According to r²SCAN, the (001) surface of LaAuZn2 (Cmcm) (6.8 Å film) has a ⟨d_NN⟩ of 2.692 Å, a vertical distance between the film's topmost and bottommost nuclei of 5.488 Å and a minimum interatomic distance of 2.503 Å.
At the PBEsol level, a (111) film of K2TcCl6 (about 11 Å thick, with Cs for the outermost K) shows a ⟨d_NN⟩ of 2.562 Å, a distance between the outermost atomic planes of 8.597 Å and a distance from a substituted site to the nearest host atom in the film of 3.403 Å.
At the r²SCAN level, Rh₆Mg₂C (111) (Fm3̄m, No. 225) (13.6 Å film) shows a ⟨d_NN⟩ of 2.177 Å, a vertical distance between the film's topmost and bottommost nuclei of 11.47 Å and a minimum interatomic distance of 1.994 Å.
According to r²SCAN, the (100) surface of USi2 (I41/amd) (7.7 Å film) has a ⟨d_NN⟩ of 2.488 Å, a vertical distance between the film's topmost and bottommost nuclei of 6.137 Å and a minimum interatomic distance of 2.255 Å.
At the r²SCAN level, Sn₃Mg₆Ba₂ (101̄0) (P6̄2m, No. 189) (7.6 Å film) shows a ⟨d_NN⟩ of 3.018 Å, a vertical distance between the film's topmost and bottommost nuclei of 5.701 Å and a minimum interatomic distance of 2.861 Å.
According to r²SCAN, Bi₂Y₃S (101̄0) (P3̄m1, No. 164) (14.6 Å film) has a ⟨d_NN⟩ of 2.902 Å, a vertical distance between the film's topmost and bottommost nuclei of 13.98 Å and a minimum interatomic distance of 2.636 Å.
According to r²SCAN, the (110) surface of Ru5GeSi4 (P4/mmm) (8.3 Å film) has a ⟨d_NN⟩ of 2.479 Å, a vertical distance between the film's topmost and bottommost nuclei of 6.860 Å and a minimum interatomic distance of 2.420 Å.
According to r²SCAN, SnGaPt₄ (101) (P4/mmm, No. 123) (6.8 Å film) has a ⟨d_NN⟩ of 2.543 Å, a vertical distance between the film's topmost and bottommost nuclei of 4.786 Å and a minimum interatomic distance of 2.451 Å.